First-principles data

cubic CsTlF3 (Fm-3m, no. 225) (biaxial ε∥ = -1.6%, (110) plane) was studied in DFT-PBE, where its density equals 5.761 g/cm³, its mean distance to the nearest neighbour equals 2.473 Å, its shortest distance from F to its first shell of neighbours equals 2.188 Å, its longest distance from F to its first shell of neighbours equals 2.206 Å and its strain normal to the (110) plane equals 1.768 %.